crystal, symmetry, system, theory, remark, result
diamond cubic elemental silicon, -, "C at an interstitial site complexed with H at an interstitial site, charge +1, Cs symmetry, atom: the defect's C, with 1 H and 3 Si as neighbours", DFT (r2SCAN), -, "largest eigenvalue of the on-site force-constant matrix (all other atoms held fixed) 36.4 eV/Å²; on-site IFC (intermediate axis, other atoms fixed) 23.4 eV/Å²; self-force constant along the softest principal axis with the rest of the lattice frozen 21.1 eV/Å²"
otherwise adsorbate-free GaN(10-10) surface, -, "reaction OH* → O* + H* (decomposition of an adsorbed fragment; the group's H moves to a surface N atom that is three or more bonds from its site, and its O atom bonds to a surface Ga atom that is two bonds from its site) at two bonded surface atoms (Ga-OH and N-H), 1.32 nm² supercell", rev-vdW-DF2//r2SCAN+rVV10, r2SCAN+rVV10 missed its lab check on barriers, activation energy E_a 1.29 eV; activation energy for the back reaction 0.58 eV
a single Co adatom on one layer of pseudomorphic Pt on Ru(0001), -, -, RPBE, not checked against measurements; the added element's arrangement is assumed, activation energy for adatom hopping along the easiest direction 0.090 eV
β-Si3N4(0001) with 6.0 NH2/nm² and 6.0 NH/nm², -, "band of the Si-Cl stretch of Cl bonded to Si (mixed with the torsion of NH2 bonded to Si; skeletal bend at Si bonded to two C, Cl and N; one mode per cell) at the reacting site after the step N-H* + SiMe3Cl → N-SiMe2Cl* + CH4, 1.5 nm² surface cell", DFT-PBEsol, the product may have lower forms, average length of the stretching bonds 2.113 Å
Li2Rh3B2, Pbam, "r2SCAN structure, axes c < a < b", r2SCAN+SOC, -, G/A (ballistic) across (111) 0.360 ×10¹⁵ S/m²
amorphous Ga-Zn-O with Ga:Zn = 1:1, -, "Ga atom (bonded to 4 O; 3.28 Å from the defect) at interstitial H (charge -1; as H on metal; nearest metals Zn at 1.7 Å, Zn at 1.9 Å, Ga at 2.4 Å, Ga at 3.2 Å and Zn at 3.3 Å)", DFT (r2SCAN), such values missed their lab check; a learned potential made the glass; usually not the lowest form at this charge, ⁷¹Ga quadrupole coupling C_Q (eQV_zz/h) 17.7 MHz; asymmetry parameter η of the electric field gradient tensor 0.18
gaseous Co(MeCp)2, -, name: bis(methylcyclopentadienyl)cobalt, binary-encounter-Bethe (BEB) theory on Hartree-Fock orbitals with an ωB97M-V threshold, not checked against measurements; its ionization threshold is unsure; Hartree-Fock's electronic state may differ from DFT's, maximum total electron ionization cross section σ_max 28.7 Å²; electron impact energy at maximum σ_ion 80 eV
a-Al2O3 with 7.2 F/nm², -, "top Al atom (originally bonded to 2 O and 2 F) carrying 2 H (the surface has 2 F fewer), 1.11 nm² supercell", r2SCAN+rVV10, "a state may be metastable; one patch of a glass that a learned potential made; the surface is metastable, as it has a lower form", Bader net atomic charge (NAC) of Al 2.44 e; summed ligand Bader charge -1.52 e; outward atomic displacement of Al -0.04 Å; bond length from the Al atom to its nearest bonded surface atom 1.81 Å; number of unbroken bonds between the Al atom and the surface 2
one added water molecule (whole or as two hydroxyls) in amorphous InGaZnO4, -, "at a site beside a void where it rests at charge 0 as two hydroxyls, with O bonded to Ga at 1.87 Å, In at 2.23 Å, and O bonded to Zn at 1.99 Å, In at 2.12 Å, Fermi level at the conduction band minimum, against water vapour", HISS, "a learned potential made the glass; not checked against measurements, and a related check on crystals missed; without dispersion; one site in one model", "E_form, charge state 0 -0.85 eV"
anatase cell of 12 TiO2 units with Ga occupying 3 of the Ti sites and 1 of the interstitial sites, -, "minimum-energy configuration among those examined, symmetry P1, at zero applied stress, ideal anatase axes ordered a ≤ b", DFT-PBEsol, not checked against measurements, "cell parameter a 3.815 Å; unit cell parameter b 3.823 Å; c lattice parameter 9.540 Å; formula unit volume V_fu 34.78 Å³; largest deviation of α, β or γ from 90° 0.2 deg"
zinc-blende ZnS, F-43m, Sb on S's site, DD-RSH-CAM, -, "nearest-neighbour Sb–Zn distance, charge state -1 2.47 Å; magnitude of the Sb displacement from its lattice site for defect charge -1 0.01 Å"
oxygen interstitial near the heterointerface of an amorphous Al2O3 film on amorphous InGa3Zn2O8, -, "6.4 Å into the amorphous InGa3Zn2O8 from interface 2, bonded to 1 O at charge +2, bonded to 1 Ga + 2 In + 1 Zn at charge -2", DFT (r2SCAN), one site in one model; the glass itself may hold the carrier; the defect moves or rebonds away from this site; the same calculation in HSE06 missed its lab check, "E_t − E_v (+1/0), a-InGa3Zn2O8 0.26 eV; E_t − E_v (0/-2), a-InGa3Zn2O8 0.61 eV"